Simulation summary

NiRe2O6 (P2_1/c) by r²SCAN => computed bandgap 0.00 eV
double perovskite Cs2AgInBr6 (Fm-3m) by the Wannier-Mott model (on r2SCAN's masses and permittivity) => computed binding energy of the exciton associated with the optical gap 0.12 eV
Eu(OH)3 (Pmn2_1) by r2SCAN+rVV10 => mean atomic volume 10.1 A^3/atom
Rb2CoI4 (I-42m) by r2SCAN+U+rVV10 => computed bandgap 2.51 eV